Ba3CdO4 in No. 65 | SOGGA | average electron effective mass: 0.31 m₀
MgZn4SSe4 in R3m | DFT-LDA | average electron effective mass: 0.12 m₀
PbZn3TeSe3 in No. 6 | GGA-PBEsol | average electron effective mass: 0.28 m₀
Sc4InAlN6 in No. 12 | GGA-PBEsol | average electron effective mass: 0.40 m₀
Ba2MgV2O8 in No. 166 | AK13 | average electron effective mass: 2.83 m₀
ordered CsNa0.5Li0.5ZnO2 in No. 8 | GGA-PBEsol | average electron effective mass: 0.30 m₀
ordered SbSeBr0.25Cl0.75 in No. 8 | r2SCAN+D3(BJ)-ATM | average electron effective mass: 0.31 m₀
Mg2BeHgZn2TeS5 in No. 1 | r²SCAN | average electron effective mass: 0.23 m₀